Calculated properties

Pca2₁ HfO2 with 6.25% Ba on cation sites, compensated by vacancies on 3.12% of O sites (film constrained in plane to the (001) net of the polar phase, biaxially strained by -2%, own lowest-energy orientation, alloy modeled by one Hf30Ba2O62 SQS) was studied in HSE06 on r2SCAN+rVV10 geometries (remark: not checked against measurements), where its computed band gap (counting any defect levels) equals 5.50 eV.